Nb3S4 in P63/m, C substitutional on S (CS) (4-fold site), with 6.25% carbon; mBEEF; D(E) averaged from about 0.4 eV below to about 0.4 eV above EF: 0.322 states/eV per atom
ZnAl2Te4 in I-4; B3PW91; computed largest gap near EF: 2.886 eV; computed HOMO-LUMO gap: 2.886 eV